Relaxed structures from a DFT study of these cases:
- an O vacancy with added F near the interface of Al2O3 on Ga-terminated GaAs(001)
- an O vacancy near the interface of Al2O3 on Ga-terminated GaAs(001)

They can include metastable forms and reference structures, such as a clean host or a free molecule. Learned potentials proposed many of the starting structures, and made any amorphous part.

A periodic cell (Al56As48FGa56H2O94, charge -1), relaxed in r2SCAN:
257
Lattice="11.3358 0 0 0 11.3358 0 -0.0466 0.1965 31.2178" pbc="T T T"
Ga 8.669 8.694 0.174
Ga 8.166 2.751 0.281
O 1.708 4.068 0.278
Ga 5.8 5.51 0.327
Ga 2.582 8.821 0.25
Ga 0.137 11.255 0.316
Ga 5.276 0.476 0.516
Ga 2.865 2.903 1.001
As 9.821 4.298 1.386
As 1.265 7.155 1.477
As 7.068 7.269 1.486
As 4.109 10.059 1.714
As 9.899 10.065 1.737
As 1.339 1.329 1.917
As 6.97 1.469 1.891
As 4.372 4.451 1.949
Ga 8.468 5.75 2.916
Ga 11.23 2.972 2.986
Ga 2.702 5.851 3.036
Ga 11.303 8.544 3.048
Ga 5.621 8.612 3.004
Ga 8.461 0.051 3.199
Ga 5.704 2.983 3.332
Ga 2.79 11.351 3.301
As 1.338 4.356 4.437
As 9.857 7.136 4.434
As 4.175 7.234 4.45
As 9.857 1.573 4.496
As 7.01 9.966 4.522
As 4.207 1.522 4.602
As 7.143 4.448 4.559
As 1.325 9.93 4.577
Ga 11.269 0.115 5.905
Ga 2.747 2.962 5.931
Ga 5.604 5.819 5.889
Ga 11.281 5.762 5.888
Ga 8.457 8.549 5.903
Ga 5.635 0.091 5.966
Ga 8.486 2.966 5.959
Ga 2.797 8.585 5.957
As 1.348 1.517 7.335
As 7.052 1.539 7.334
As 4.202 4.382 7.304
As 1.368 7.166 7.325
As 7.019 7.191 7.344
As 4.197 10.02 7.345
As 9.863 10.014 7.301
As 9.894 4.368 7.35
Ga 8.465 0.105 8.73
Ga 5.612 2.954 8.736
Ga 2.797 5.781 8.747
Ga 11.31 8.623 8.732
Ga 2.781 0.099 8.754
Ga 11.278 2.937 8.763
Ga 8.45 5.767 8.752
Ga 5.615 8.626 8.763
As 4.21 1.515 10.133
As 1.378 4.357 10.123
As 9.88 7.208 10.12
As 7.04 10.055 10.134
As 9.862 1.509 10.166
As 7.031 4.355 10.168
As 4.186 7.224 10.164
As 1.382 10.021 10.188
Ga 2.766 2.92 11.519
Ga -0.01 5.809 11.524
Ga 8.47 8.637 11.521
Ga 5.638 0.122 11.574
Ga 11.296 0.12 11.599
Ga 8.423 2.901 11.596
Ga 5.623 5.821 11.557
Ga 2.802 8.621 11.663
As 4.15 4.376 12.862
As 9.92 4.352 12.885
As 7.055 7.263 12.934
As 1.387 1.548 12.994
As 1.339 7.173 13.033
As 9.87 10.012 12.965
As 4.275 10.067 13.023
As 6.999 1.517 13.059
Ga 8.486 5.772 14.209
Ga 5.495 3.038 14.342
Ga 2.82 0.133 14.422
Ga 11.305 3.009 14.386
Ga 2.821 5.737 14.396
Ga 8.482 11.388 14.425
Ga 5.662 8.619 14.488
Ga -0.008 8.694 14.458
As 7 4.484 15.585
As 9.894 1.558 15.76
As 9.793 7.126 15.761
As 4.138 7.2 15.752
As 1.605 9.918 15.82
As 4.099 1.715 15.856
As 1.379 4.338 15.934
As 7.153 10.042 16
Ga 0.224 0.191 16.887
Ga 8.214 2.908 16.879
Ga 5.692 5.953 17.048
Ga 5.795 0.491 17.083
Ga 4.068 9.412 17.108
Ga 11.266 5.843 17.195
Ga 8.294 8.183 17.371
Ga 2.393 2.682 17.551
O 6.992 1.792 17.853
O 6.676 7.39 17.927
F 0.712 7.609 17.963
O 1.283 1.245 18.148
H 5.058 5.004 18.121
O 10.995 10.569 18.386
O 8.598 3.73 18.464
O 4.683 11.415 18.484
O 9.54 8.187 18.822
O 11.136 5.071 18.868
O 4.36 8.562 18.852
Al -0.013 8.909 18.883
O 2.781 3.747 19.079
Al 7.428 2.4 19.502
O 1.776 9.86 19.5
Al 5.946 7.792 19.601
Al 0.92 11.432 19.563
Al 9.877 3.874 19.698
Al 1.231 4.71 19.996
Al 3.367 9.413 20.026
Al 5.149 0.469 20.054
Al 4.344 3.653 20.128
O 6.242 3.742 20.092
O 6.852 0.649 20.321
O 9.028 2.273 20.295
O 0.239 3.135 20.296
O 1.931 6.438 20.318
O 7.525 6.982 20.306
O 5.21 6.299 20.4
Al 9.05 7.751 20.537
O 11.225 8.491 20.648
O 4.353 1.962 20.712
O 6.131 9.289 20.663
Al 7.016 5.341 20.761
O 10.824 11.284 20.805
O 8.932 4.876 20.887
O 1.764 0.943 21.003
Al 3.573 6.487 21.062
O 4.061 10.791 21.106
O 8.771 9.374 21.208
O 3.424 4.599 21.321
Al 7.359 10.488 21.305
Al 9.68 1.148 21.376
Al 0.599 6.99 21.439
O 3.639 8.286 21.358
O 0.25 5.224 21.608
Al 0.858 2.292 21.685
Al 10.426 9.797 21.652
Al 3.322 1.018 21.801
O 9.883 7.094 22.111
Al 5.024 9.219 22.247
O 8.533 0.275 22.284
Al 9.907 5.24 22.387
O 6.745 5.227 22.536
O 10.73 1.887 22.619
O 2.14 2.793 22.816
O 6.434 10.343 22.932
O 3.561 6.41 22.988
O 1.068 7.628 23.033
Al 3.087 4.443 23.072
O 6.016 7.857 23.1
O 6.664 2.094 23.289
O 8.984 3.849 23.349
O 3.982 0.79 23.435
Al 5.418 6.158 23.381
O 10.789 9.7 23.367
Al 7.186 3.796 23.506
O 3.723 9.366 23.647
O 4.712 4.279 23.707
Al 7.637 0.355 23.81
Al 10.648 7.563 23.843
Al 2.69 7.842 23.751
Al 9.82 2.466 24.031
O 10.652 5.772 24.03
Al 7.12 8.874 24.115
O 1.498 0.707 24.27
Al 5.309 1.609 24.276
Al 0.389 10.695 24.512
Al 3.084 10.857 24.489
Al 1.546 2.582 24.621
O 2.084 4.419 24.588
O 8.251 10.185 24.596
O 8.784 7.796 24.71
O 8.758 1.393 24.885
O 11.162 3.072 24.978
O 5.312 6.251 25.135
O 1.754 9.733 25.088
O 6.848 4.194 25.188
O 6.41 0.502 25.251
Al 10.884 4.788 25.42
Al 5.043 4.415 25.49
O 2.348 7.177 25.468
Al 9.497 9.374 25.51
O 4.688 2.608 25.567
O 11.032 8.144 25.584
O 6.121 8.947 25.666
O 10.603 10.78 25.852
Al 2.269 5.455 26.027
O 3.985 11.375 25.96
Al 1.352 8.45 26.234
O 2.027 2.286 26.393
O 9.413 5.121 26.359
Al 5.868 7.323 26.377
Al 5.651 10.518 26.4
Al 7.785 1.155 26.452
Al 8.981 7.099 26.518
Al 3.695 1.7 26.634
Al 7.633 4.565 26.73
O 3.757 4.846 26.699
O 0.648 5.225 26.751
O 7.361 6.501 26.855
O 7.93 2.779 27.084
O 8.893 8.91 27.114
O 4.614 7.224 27.611
Al 10.538 11.079 27.579
O 6.683 11.488 27.647
O 9.079 0.68 27.838
Al 0.87 2.289 27.79
O 6.06 4.522 27.806
O 2.091 8.991 27.778
O 4.834 9.831 27.878
O 0.706 0.545 28.039
O 10.686 3.156 28.012
O 9.965 6.913 28.013
Al 10.419 5.171 28.113
O 4.355 1.666 28.246
Al 4.519 5.531 28.293
Al 3.75 8.529 28.413
Al 9.029 2.648 28.462
O 11.015 9.693 28.535
O 8.649 4.514 28.775
Al 9.667 8.541 28.78
Al 4.845 11.306 28.802
Al 1.429 10.339 28.93
O 1.866 2.828 29.14
O 3.078 5.354 29.199
Al 7.704 11.452 29.243
Al 6.969 4.863 29.297
O 3.028 11.279 29.314
Al 3.139 1.707 29.559
O 0.122 5.346 29.591
O 5.718 6.052 29.734
O 8.43 9.835 29.726
Al 1.724 4.562 29.822
O 8.297 1.845 29.908
O 3.53 8.468 30.094
O 6.022 11.445 30.115
H 10.788 0.957 30.394
O 9.79 7.72 30.483
O 1.179 10.134 30.716
O 6.9 4.219 30.928
O 3.948 1.969 31.075
Ga 10.87 6.258 31.147

A periodic cell (Al56As48FGa56H2O94, charge +1), relaxed in HSE06:
257
Lattice="11.3358 0 0 0 11.3358 0 -0.0466 0.1965 31.2178" pbc="T T T"
O 1.751 4.089 0.248
Ga 8.675 8.691 0.159
Ga 2.584 8.823 0.241
Ga 8.174 2.744 0.271
Ga 5.808 5.498 0.337
Ga 0.141 11.251 0.317
Ga 5.277 0.473 0.497
Ga 2.874 2.904 0.982
As 9.822 4.295 1.388
As 1.266 7.152 1.474
As 7.074 7.268 1.485
As 4.11 10.059 1.711
As 9.9 10.055 1.739
As 1.344 1.335 1.914
As 6.971 1.464 1.884
As 4.377 4.443 1.963
Ga 8.467 5.745 2.913
Ga 11.229 2.97 2.982
Ga 2.697 5.847 3.033
Ga 11.304 8.535 3.049
Ga 5.62 8.609 2.996
Ga 8.459 0.044 3.193
Ga 5.71 2.972 3.337
Ga 2.793 11.352 3.297
As 1.334 4.351 4.443
As 9.855 7.128 4.441
As 9.856 1.567 4.496
As 4.172 7.232 4.451
As 7.006 9.961 4.526
As 4.209 1.515 4.611
As 7.145 4.444 4.567
As 1.328 9.928 4.578
Ga 11.267 0.108 5.898
Ga 2.743 2.955 5.927
Ga 11.272 5.749 5.891
Ga 5.598 5.815 5.882
Ga 8.453 8.541 5.898
Ga 5.636 0.084 5.969
Ga 8.488 2.958 5.96
Ga 2.797 8.583 5.96
As 1.344 1.508 7.342
As 7.053 1.534 7.348
As 4.195 4.38 7.307
As 1.359 7.158 7.329
As 9.859 10.007 7.303
As 9.888 4.355 7.374
As 7.013 7.184 7.351
As 4.2 10.016 7.367
Ga 8.47 0.096 8.729
Ga 5.607 2.957 8.727
Ga 2.786 5.775 8.741
Ga 11.291 8.604 8.723
Ga 2.773 0.096 8.758
Ga 11.277 2.917 8.773
Ga 8.428 5.753 8.755
Ga 5.623 8.619 8.773
As 4.206 1.526 10.141
As 1.372 4.351 10.14
As 9.858 7.192 10.133
As 9.861 1.488 10.194
As 7.005 4.353 10.197
As 4.177 7.215 10.173
As 1.369 9.996 10.187
As 7.061 10.045 10.16
Ga 2.773 2.93 11.529
Ga 11.283 5.775 11.52
Ga 5.651 0.139 11.551
Ga 8.414 2.895 11.591
Ga 5.587 5.821 11.583
Ga 2.787 8.605 11.646
Ga 8.463 8.607 11.555
Ga 11.29 11.404 11.6
As 9.881 4.345 12.913
As 4.122 4.39 12.94
As 1.394 1.512 12.967
As 1.325 7.14 13.027
As 7.014 7.261 12.987
As 9.89 9.954 13.027
As 4.274 10.069 12.992
As 6.992 1.519 13.074
Ga 11.286 2.932 14.323
Ga 8.464 5.787 14.257
Ga 2.928 0.215 14.373
Ga 5.523 3.059 14.375
Ga 2.675 5.67 14.444
Ga 8.431 11.329 14.401
Ga 11.305 8.551 14.491
Ga 5.652 8.694 14.485
As 9.863 1.487 15.685
As 7.005 4.496 15.683
As 4.154 7.146 15.705
As 1.557 10.042 15.71
As 4.138 1.75 15.899
As 9.798 7.046 15.859
As 1.246 4.222 15.95
As 7.122 10.042 16.041
Ga 0.19 0.261 16.928
Ga 8.343 2.923 16.907
Ga 5.868 0.557 17.117
Ga 5.694 5.98 17.151
Ga 2.916 8.6 17.169
Ga 10.784 5.267 17.256
Ga 8.295 8.211 17.391
Ga 2.391 2.697 17.558
O 7.103 1.906 17.941
F 0.964 7.958 17.914
O 9.461 3.986 17.956
O 6.66 7.425 18.015
O 1.285 1.267 18.153
H 5.005 5.05 18.209
O 10.96 10.633 18.381
O 4.718 11.421 18.417
O 3.897 8.618 18.663
O 9.555 8.245 18.808
Al -0.008 8.993 18.925
O 11.248 5.291 19.044
O 2.818 3.785 19.055
Al 0.865 0.178 19.595
O 1.643 9.924 19.619
Al 7.255 2.208 19.686
Al 10.029 3.923 19.67
Al 6.151 7.699 19.742
Al 5.04 0.429 20.019
Al 1.329 4.772 20.04
Al 3.255 9.448 20.042
O 8.98 2.32 20.078
Al 4.345 3.677 20.124
O 6.294 3.727 20.107
O 0.281 3.146 20.234
O 6.75 0.605 20.343
O 5.254 6.313 20.432
O 1.952 6.5 20.385
O 7.665 6.921 20.357
Al 9.183 7.775 20.55
O 6.108 9.27 20.592
O 4.34 1.975 20.672
O 11.136 8.487 20.667
Al 7.142 5.277 20.829
O 10.758 11.343 20.775
O 8.991 4.789 20.871
O 1.73 0.998 21.006
Al 3.599 6.529 21.087
O 3.979 10.815 21.073
O 8.755 9.364 21.242
Al 9.633 1.246 21.283
O 3.413 4.623 21.304
O 3.698 8.313 21.306
Al 7.336 10.457 21.308
Al 0.575 6.967 21.48
Al 0.853 2.362 21.682
O 0.333 5.158 21.681
Al 10.397 9.871 21.67
Al 3.284 1.084 21.815
O 9.944 7.02 22.104
O 8.493 0.344 22.198
Al 5.015 9.197 22.258
Al 9.961 5.185 22.414
O 10.678 1.981 22.531
O 6.786 5.217 22.559
O 2.18 2.788 22.797
O 6.421 10.329 22.889
O 3.565 6.441 22.983
O 1.061 7.637 23.049
Al 3.095 4.47 23.076
O 6.04 7.848 23.07
O 6.657 2.1 23.289
O 10.814 9.761 23.349
O 3.999 0.779 23.404
O 8.98 3.849 23.359
Al 5.432 6.153 23.389
Al 7.188 3.791 23.552
O 3.725 9.351 23.627
O 4.73 4.326 23.687
Al 7.658 0.359 23.784
Al 2.674 7.846 23.794
Al 10.662 7.523 23.87
Al 9.826 2.464 24.018
O 10.671 5.742 24.047
Al 7.144 8.849 24.108
O 1.515 0.707 24.246
Al 5.317 1.572 24.285
O 8.284 10.167 24.511
Al 0.414 10.695 24.521
Al 3.103 10.855 24.468
Al 1.572 2.579 24.627
O 2.102 4.409 24.584
O 8.812 7.786 24.69
O 8.776 1.377 24.854
O 11.18 3.056 24.947
O 5.329 6.268 25.131
O 1.782 9.725 25.076
O 6.444 0.481 25.227
O 6.849 4.2 25.21
Al 10.89 4.76 25.439
O 4.677 2.613 25.526
Al 5.054 4.426 25.49
O 2.339 7.17 25.483
Al 9.515 9.376 25.488
O 11.05 8.16 25.567
O 6.151 8.946 25.65
O 10.616 10.78 25.846
O 4.022 11.389 25.915
Al 2.272 5.444 26.039
Al 1.358 8.458 26.243
Al 7.806 1.143 26.444
O 2.033 2.273 26.387
O 9.42 5.119 26.357
Al 5.886 7.326 26.382
Al 5.674 10.515 26.395
Al 8.988 7.099 26.518
Al 3.706 1.703 26.618
O 3.772 4.849 26.68
O 0.656 5.2 26.749
Al 7.643 4.565 26.758
O 7.373 6.502 26.852
O 7.939 2.768 27.059
O 8.907 8.908 27.087
O 4.631 7.235 27.607
Al 10.546 11.075 27.576
O 6.706 11.477 27.621
O 9.09 0.68 27.819
Al 0.871 2.287 27.791
O 6.052 4.524 27.797
O 2.098 8.999 27.773
O 4.83 9.838 27.851
O 0.707 0.545 28.037
O 10.683 3.153 28.001
O 9.974 6.914 28.001
Al 10.408 5.168 28.112
O 4.359 1.653 28.226
Al 4.509 5.542 28.285
Al 9.028 2.637 28.444
Al 3.754 8.532 28.407
O 11.024 9.688 28.521
O 8.62 4.509 28.734
Al 9.674 8.541 28.771
Al 4.828 11.296 28.798
Al 1.432 10.341 28.931
O 1.879 2.837 29.122
O 3.02 5.406 29.113
Al 7.703 11.447 29.229
Al 6.947 4.848 29.294
O 3.026 11.284 29.302
Al 3.143 1.71 29.542
O 0.099 5.332 29.592
O 5.679 6.012 29.741
O 8.434 9.832 29.711
Al 1.72 4.577 29.794
O 8.3 1.842 29.892
O 3.54 8.494 30.083
O 6.021 11.441 30.092
H 10.782 0.957 30.398
O 9.791 7.717 30.47
O 1.184 10.138 30.712
O 6.921 4.226 30.929
O 3.95 1.966 31.059
Ga 10.867 6.257 31.143

A periodic cell (Al56As48FGa56H2O94, net moment 1 μB), relaxed in HSE06:
257
Lattice="11.3358 0 0 0 11.3358 0 -0.0466 0.1965 31.2178" pbc="T T T"
Ga 8.679 8.704 0.165
Ga 2.58 8.834 0.239
Ga 8.172 2.757 0.265
O 1.725 4.08 0.262
Ga 5.814 5.513 0.323
Ga 0.145 11.267 0.317
Ga 5.276 0.486 0.497
Ga 2.875 2.913 0.983
As 9.825 4.307 1.385
As 1.268 7.164 1.472
As 7.08 7.28 1.483
As 4.114 10.069 1.708
As 9.907 10.072 1.739
As 1.351 1.343 1.92
As 6.974 1.48 1.882
As 4.381 4.46 1.949
Ga 8.479 5.763 2.91
Ga 11.241 2.99 2.978
Ga 2.71 5.867 3.027
Ga 5.632 8.626 2.992
Ga 11.314 8.554 3.047
Ga 8.47 0.066 3.191
Ga 2.806 0.03 3.299
Ga 5.717 2.995 3.329
As 1.35 4.372 4.436
As 9.868 7.148 4.436
As 4.189 7.25 4.445
As 9.87 1.589 4.492
As 7.02 9.98 4.519
As 4.223 1.535 4.605
As 7.157 4.463 4.559
As 1.341 9.944 4.577
Ga 11.286 0.133 5.895
Ga 2.761 2.979 5.924
Ga 5.619 5.838 5.88
Ga 11.296 5.778 5.885
Ga 8.473 8.566 5.896
Ga 5.654 0.107 5.964
Ga 8.505 2.984 5.955
Ga 2.821 8.605 5.955
As 1.365 1.535 7.337
As 7.072 1.557 7.337
As 4.22 4.402 7.3
As 1.389 7.184 7.322
As 7.036 7.208 7.344
As 9.882 10.032 7.297
As 9.912 4.384 7.358
As 4.22 10.041 7.358
Ga 8.492 0.125 8.724
Ga 5.633 2.98 8.726
Ga 2.818 5.8 8.739
Ga 8.466 5.787 8.749
Ga -0.002 8.645 8.718
Ga 2.801 0.128 8.756
Ga 11.299 2.953 8.765
Ga 5.646 8.646 8.767
As 4.232 1.554 10.141
As 1.404 4.377 10.129
As 9.911 7.227 10.114
As 7.081 10.075 10.146
As 9.884 1.524 10.177
As 7.049 4.374 10.175
As 4.208 7.242 10.166
As 1.4 10.043 10.19
Ga 2.795 2.957 11.537
Ga 0.004 5.82 11.515
Ga 8.527 8.66 11.523
Ga -0.013 0.139 11.604
Ga 5.673 0.159 11.555
Ga 8.443 2.921 11.594
Ga 5.641 5.841 11.557
Ga 2.826 8.645 11.647
As 4.168 4.423 12.908
As 9.944 4.366 12.892
As 7.104 7.277 12.916
As 1.413 1.571 13.003
As 1.357 7.197 13.024
As 9.919 10.03 13.006
As 4.302 10.1 12.997
As 7.017 1.544 13.07
Ga 8.514 5.787 14.215
Ga 2.877 0.179 14.405
Ga -0.008 3.026 14.39
Ga 5.514 3.057 14.365
Ga 2.784 5.765 14.414
Ga 5.748 8.686 14.406
Ga 8.495 11.41 14.426
Ga 0.022 8.664 14.484
As 7.042 4.488 15.601
As 4.281 7.212 15.659
As 9.923 1.562 15.764
As 9.804 7.139 15.787
As 1.651 9.969 15.816
As 4.114 1.733 15.888
As 1.391 4.348 15.955
As 7.165 10.046 15.995
Ga 0.24 0.21 16.927
Ga 8.234 2.893 16.907
Ga 5.821 0.485 17.078
Ga 5.752 5.957 17.068
Ga 3.854 9.16 17.116
Ga 11.258 5.834 17.226
Ga 8.294 8.203 17.395
Ga 2.394 2.687 17.584
O 6.996 1.777 17.856
O 6.668 7.422 17.94
F 0.706 7.628 17.97
H 5.022 5.046 18.104
O 1.294 1.242 18.177
O 10.996 10.566 18.391
O 4.709 11.26 18.414
O 8.594 3.712 18.486
O 9.527 8.191 18.837
O 4.273 8.502 18.83
O 11.126 5.046 18.879
Al -0.026 8.91 18.912
O 2.782 3.754 19.089
Al 7.41 2.376 19.52
O 1.757 9.845 19.504
Al 5.935 7.758 19.621
Al 0.907 11.422 19.593
Al 9.864 3.852 19.729
Al 5.128 0.402 19.983
Al 1.205 4.7 20.029
Al 3.34 9.383 20.042
Al 4.332 3.632 20.145
O 6.223 3.724 20.09
O 6.821 0.617 20.294
O 9.01 2.249 20.305
O 0.229 3.119 20.318
O 1.915 6.414 20.345
O 7.51 6.955 20.305
O 5.189 6.273 20.392
O 4.331 1.911 20.625
Al 9.029 7.736 20.552
O 6.097 9.266 20.643
O 11.209 8.48 20.663
Al 7.007 5.314 20.777
O 10.807 11.262 20.816
O 8.911 4.858 20.899
O 1.748 0.929 21.023
Al 3.56 6.457 21.083
O 4.037 10.768 21.059
O 8.743 9.36 21.205
O 3.421 4.572 21.343
Al 7.329 10.471 21.304
Al 9.663 1.127 21.387
O 3.644 8.258 21.351
Al 0.575 6.976 21.459
O 0.213 5.216 21.606
Al 0.843 2.274 21.713
Al 10.395 9.779 21.667
Al 3.332 0.981 21.762
O 9.864 7.085 22.113
O 8.498 0.257 22.272
Al 5.019 9.174 22.26
Al 9.882 5.233 22.401
O 6.724 5.205 22.541
O 10.705 1.867 22.628
O 2.108 2.803 22.834
O 6.414 10.312 22.92
O 3.541 6.401 22.997
O 1.05 7.618 23.041
Al 3.072 4.434 23.098
O 6.011 7.83 23.105
O 6.64 2.084 23.294
O 3.972 0.777 23.399
O 8.964 3.839 23.354
Al 5.402 6.133 23.403
O 10.768 9.687 23.375
Al 7.167 3.781 23.522
O 3.706 9.351 23.628
O 4.7 4.288 23.723
Al 7.624 0.34 23.811
Al 2.667 7.833 23.77
Al 10.633 7.556 23.855
Al 9.801 2.46 24.037
O 10.634 5.765 24.027
Al 7.112 8.854 24.123
O 1.489 0.689 24.265
Al 5.289 1.583 24.278
Al 0.381 10.678 24.515
Al 3.07 10.849 24.466
Al 1.528 2.574 24.628
O 2.065 4.413 24.603
O 8.238 10.17 24.586
O 8.779 7.789 24.713
O 8.743 1.378 24.878
O 11.145 3.067 24.975
O 5.308 6.245 25.15
O 1.751 9.711 25.067
O 6.402 0.486 25.243
O 6.839 4.188 25.197
Al 10.879 4.784 25.418
Al 5.04 4.407 25.51
O 2.331 7.168 25.478
Al 9.489 9.367 25.508
O 4.665 2.597 25.551
O 11.024 8.141 25.584
O 6.115 8.937 25.666
O 10.597 10.77 25.851
O 3.982 11.373 25.924
Al 2.257 5.448 26.04
Al 1.34 8.448 26.234
Al 7.775 1.145 26.449
O 2.009 2.268 26.391
O 9.408 5.123 26.354
Al 5.866 7.315 26.387
Al 5.644 10.511 26.392
Al 8.976 7.094 26.523
Al 3.677 1.687 26.62
Al 7.632 4.563 26.738
O 3.747 4.841 26.699
O 0.634 5.218 26.751
O 7.359 6.497 26.86
O 7.921 2.769 27.072
O 8.893 8.904 27.112
O 4.608 7.229 27.613
Al 10.526 11.07 27.579
O 6.677 11.479 27.634
O 9.068 0.674 27.83
Al 0.856 2.282 27.793
O 6.041 4.522 27.793
O 2.08 8.997 27.77
O 4.816 9.838 27.861
O 0.688 0.541 28.042
O 10.675 3.152 28.01
O 9.958 6.908 28.013
Al 10.412 5.167 28.102
O 4.343 1.655 28.227
Al 4.5 5.536 28.289
Al 9.018 2.645 28.447
Al 3.737 8.535 28.405
O 11.011 9.689 28.533
O 8.622 4.509 28.742
Al 9.666 8.536 28.776
Al 4.834 11.305 28.792
Al 1.42 10.342 28.927
O 1.862 2.828 29.13
O 3.043 5.375 29.166
Al 7.699 11.451 29.229
Al 6.95 4.858 29.281
O 3.02 11.282 29.304
Al 3.133 1.706 29.544
O 0.104 5.337 29.589
O 5.694 6.032 29.731
O 8.426 9.84 29.724
Al 1.713 4.565 29.807
O 8.298 1.847 29.899
O 3.522 8.485 30.082
O 6.016 11.45 30.098
H 10.791 0.985 30.406
O 9.792 7.725 30.479
O 1.179 10.148 30.713
O 6.918 4.236 30.92
O 3.944 1.973 31.058
Ga 10.869 6.262 31.138
